## the reaction MoOF* → MoF* + O* on Mo(110) precovered with 7.1 N per nm², 1.12 nm² cell
r2SCAN+rVV10//rev-vdW-DF2 results
remark: the same calculation in rev-vdW-DF2 missed its lab check on clean surfaces' barriers; the barrier may be too high, as the path starts above the reactants' lowest state; the saddle has no imaginary mode on a rigid slab
E<sub>TS</sub>(covered) − E<sub>TS</sub>(clean), both relative to the gas phase: 0.30 eV

## reaction Ru(dmbd)(CO)3* + O* → Ru(CO)3* + CH3C(CH2)C(CH2)(CH3)O* on Ru(0001) precovered with 7.5 O per nm², 1.59 nm² cell, dmbd: 2,3-dimethylbutadiene
optB88-vdW//rev-vdW-DF2 results
remark: the same calculation in rev-vdW-DF2 missed its lab check on clean surfaces' barriers; the barrier may be too high, as the path starts above the reactants' lowest state; only an estimate, as no saddle converged; the clean surface's cell may differ in width; the clean surface's value is doubtful
E<sub>TS</sub>(covered) − E<sub>TS</sub>(clean), both relative to the gas phase: 2.26 eV

## reaction Rh(cod)(Cp)* → Rh(Cp)* + cod* on Rh(111) precovered with 5.7 NH per nm², 1.57 nm² cell, cod: 1,5-cyclooctadiene
rev-vdW-DF2 results
remark: this method missed its lab check on clean surfaces' barriers; DFT didn't follow the whole path; it binds differently on the clean surface; the clean surface's value is doubtful
E<sub>TS</sub>(covered) − E<sub>TS</sub>(clean), both relative to the gas phase: 1.15 eV

## the reaction Al(CH3)3* → Al(CH3)2* + CH3* on Al-terminated θ-CuAl2(001) precovered with 1.6 hfac per nm², 1.83 nm² cell, hfac: hexafluoroacetylacetonate
rev-vdW-DF2 results
remark: this method missed its lab check on clean surfaces' barriers; the barrier may be far too high, as the path may not begin at the reactant's lowest pose; the surface itself rearranges; the layer rearranges into a higher form than its reference, and a lower one may exist; the clean surface's cell may differ in width
E<sub>TS</sub>(covered) − E<sub>TS</sub>(clean), both relative to the gas phase: 0.20 eV

## Langmuir–Hinshelwood step H<sub>2</sub>O* + F* → HF* + OH* on the (111) surface of Ir precovered with 13.6 F per nm², 1.03 nm² cell
RPBE//rev-vdW-DF2 results
remark: the clean surface's value is doubtful; the barrier may be too low, as DFT didn't follow the whole path
E<sub>TS</sub>(covered) − E<sub>TS</sub>(clean), both relative to the gas phase: -0.45 eV

## dissociation of adsorbed MoCl<sub>5</sub> into adsorbed MoCl<sub>4</sub> and Cl on H-covered, Si-terminated tetragonal MoSi<sub>2</sub>(112) (7.3 H nm⁻²), 1.24 nm² cell
rev-vdW-DF2 results
remark: this method missed its lab check on clean surfaces' barriers; the surface itself rearranges; the layer rearranges into a higher form than its reference, and a lower one may exist; it binds differently on the clean surface
E<sub>TS</sub>(covered) − E<sub>TS</sub>(clean), both relative to the gas phase: 1.48 eV